Simulation summary

trigonal ordered ZnS0.75Se0.25 (space group P3m1, no. 156) by RPBE (remark: without LO-TO splitting) => maximum zone-center phonon frequency (no LO-TO splitting) 310 cm⁻¹
Sc3B5As8 (space group Pm) by PET-MAD-S 1.6 (machine-learned potential) (remark: without LO-TO splitting) => maximum zone-center phonon frequency (no LO-TO splitting) 834 cm⁻¹
RbScCuN2 (space group P-4m2) by MACE-MPA-0 (machine-learned potential) (remark: without LO-TO splitting) => maximum zone-center phonon frequency (no LO-TO splitting) 474 cm⁻¹
tetragonal Ag6AuPd (space group P4/mmm, no. 123) by SevenNet-0 (machine-learned potential) (remark: without LO-TO splitting) => maximum zone-center phonon frequency (no LO-TO splitting) 156 cm⁻¹
rock-salt TiC (space group Fm-3m) by PBEsol (remark: without LO-TO splitting) => maximum zone-center phonon frequency (no LO-TO splitting) 539 cm⁻¹
Mg4SeTe3 (space group P3m1), -1% biaxial strain in the (0001) plane by LDA (remark: without LO-TO splitting) => maximum zone-center phonon frequency (no LO-TO splitting) 313 cm⁻¹
B2 RuTi (space group Pm-3m, no. 221), +3.6% biaxial strain in the (111) plane by PBE (remark: without LO-TO splitting) => maximum zone-center phonon frequency (no LO-TO splitting) 224 cm⁻¹
Zn2SSe (space group P3m1), +2% uniaxial strain along [11-20] by PBE (remark: without LO-TO splitting) => maximum zone-center phonon frequency (no LO-TO splitting) 283 cm⁻¹
rhombohedral WTiSr2BaO8 (space group R3m, no. 160) by PET-OMAD-S (machine-learned potential) (remark: without LO-TO splitting) => maximum zone-center phonon frequency (no LO-TO splitting) 974 cm⁻¹
monoclinic InAg (space group C2/m, no. 12), +1.5% biaxial strain in the (001) plane by PBEsol (remark: without LO-TO splitting) => maximum zone-center phonon frequency (no LO-TO splitting) 161 cm⁻¹
cubic ordered CdTe0.75Se0.25 (space group P-43m, no. 215), -1.5% biaxial strain in the (111) plane by PET-OMAD-S (machine-learned potential) (remark: without LO-TO splitting) => maximum zone-center phonon frequency (no LO-TO splitting) 171 cm⁻¹
orthorhombic CoB (space group Cmcm, no. 63), +2.4% uniaxial strain along [100] by r2SCAN (remark: without LO-TO splitting) => maximum zone-center phonon frequency (no LO-TO splitting) 730 cm⁻¹
Al4Sb3P (space group P-43m) by PBEsol (remark: without LO-TO splitting) => maximum zone-center phonon frequency (no LO-TO splitting) 363 cm⁻¹
tetragonal ScYN2 (space group P4/mmm, no. 123) by WC (remark: without LO-TO splitting) => maximum zone-center phonon frequency (no LO-TO splitting) 527 cm⁻¹
CuAu-ordered GaAs0.5Sb0.5 by PBEsol (remark: without LO-TO splitting) => maximum zone-center phonon frequency (no LO-TO splitting) 235 cm⁻¹
SrCaVMnO6 (space group Pmmm) by MACE-MPA-0 (machine-learned potential) (remark: without LO-TO splitting) => maximum zone-center phonon frequency (no LO-TO splitting) 556 cm⁻¹